Simulation summary

Calculations on Zr6SnO2F22 [P63mc] with r²SCAN yield a field gradient Vzz (Sn) of -1.61 ×10²¹ V/m² and a field gradient's asymmetry (Sn) of 0.00.